DFT results

When the Bi(4f7/2) photoemission peak of Bi2O2Se (I4/mmm, tetragonal) is calculated with DFT-HSE06, the binding energy from the valence band top is 156.41 eV.

We ran r2SCAN+rVV10 on CsBiZnTe3 (Cmcm) and found that its rms displacement along one axis at 298 K (Cs) is 0.161 Å, its rms displacement along one axis at 298 K (Bi) is 0.128 Å, its rms displacement along one axis at 298 K (Zn) is 0.131 Å and its rms displacement along one axis at 298 K (Te) is 0.118 Å.

When ErGa4Ti2 (I4/mmm, tetragonal) is calculated with DFT-r2SCAN, the highest phonon frequency is 288 cm-1, the mean phonon frequency is 161 cm-1, the Debye temperature of the mean phonon frequency is 310 K, the widest phonon gap is 0 cm-1, the zero point energy is 30.0 meV/atom and the isochoric specific heat at 298 K is 0.304 J/(g K).

When Ag2BaS4Sn (I222, orthorhombic) is calculated with HSE06 + spin-orbit coupling, the undoped Seebeck coefficient with scattering by density of states (900 K) is -365 μV/K.